DFT results

With r2SCAN+rVV10, we obtain for a ferroelectric Pca2_1 Hf₀.₅Zr₀.₅O₂(001) film sandwiched between Cr(110) electrodes under short-circuit conditions (monodomain ferroelectric 8 cation layers thick, bcc Cr strained to be commensurate with it, ordered cation sublattice, sharp interfaces, zero of polarization at cubic fluorite) (remark: not checked against measurements) a mean out-of-plane polar cation–anion off-centring in the bulk material of 0.29 Å.
With r2SCAN+rVV10, we obtain for the Mo(110)/wz-Al₀.₆₇Sc₀.₃₃N(0001)/Mo(110) heterostructure under short-circuit conditions (8 cation planes thick, ordered alloy with zigzag chains of the rarer cation, bcc Mo strained to fit the film, abrupt single-domain model, with 1/3 N added for each outermost cation at its top interface, polarized away from the top interface) (remark: not checked against measurements) a mean out-of-plane polar cation–anion off-centring in the bulk material of 0.50 Å.
Calculations on a shorted HfO₂-based FeCAP (Pca21 phase, (111) orientation) with Ag(111) electrodes (t_FE = 6 cation layers, Ag (fcc) strained to the FE, abrupt interfaces, single domain, P referenced to Fm-3m fluorite) with r2SCAN+rVV10 (remark: not checked against measurements) yield a mean out-of-plane polar cation–anion off-centring in the bulk material of 0.17 Å.
With r2SCAN+rVV10, we obtain for a shorted capacitor of wurtzite Zn0.67Mg0.33O (0001) between Si-ended CoSi2(111) electrodes (8 cation planes thick, ordered alloy with zigzag chains of the rarer cation, fluorite-type CoSi2 strained to fit the film, single domain) (remark: not checked against measurements) a mean out-of-plane polar cation–anion off-centring in the bulk material of 0.61 Å.
With r2SCAN+rVV10, we obtain for a shorted capacitor of polar (Pca21) Hf0.5Zr0.5O2 (001) between Ta-ended TaN(111) electrodes (8 cation planes thick, ordered alloy, rock-salt TaN strained to fit the film, abrupt single-domain model, polarization counted from cubic fluorite, with 1 O added for each outermost cation at its top interface, polarized toward the top interface) (remark: not checked against measurements) a mean out-of-plane polar cation–anion off-centring in the bulk material of 0.29 Å.